DFT (PBEsol) run on Si2GeSn (P-4m2), -2% biaxial strain in the (001) plane finished: elastic constant C44 = 55.69 GPa, strain energy Es = 7.645 meV per atom, average in-plane stress (σxx + σyy)/2 (tensile > 0) = -2.610 GPa, Poisson's ratio (Voigt–Reuss–Hill average) = 0.251, longitudinal sound velocity vl (polycrystalline) = 5.633 km/s, transverse acoustic velocity vT in polycrystalline form = 3.248 km/s